Within DFT (PBEsol), orthorhombic scandium nickel silicide (Sc2Ni2Si) in Immm (remark: without LO-TO splitting) is found to have a highest-frequency Γ mode without LO–TO splitting of 391 cm^-1.

InGaAsSb in P4mm (+1.5% biaxial strain in the (001) plane) was studied in DFT (r2SCAN), where its (001) out-of-plane strain equals -0.887 %.